When PtZn2Al (P4/mmm) is calculated with r2SCAN, the volume is 14.2 Å³/atom. When NiAuIn (Imma) is calculated with BLYP, the volume is 20.1 Å³/atom. When Ca2TiPtO6 (I4/m) is calculated with LAK (remark: doubtful), the electron effective mass is 0.43 m_e. We ran optB88-vdW on AuAsTe (Cm) (remark: without LO-TO splitting) and found that its highest zone-center phonon is 201 cm-1.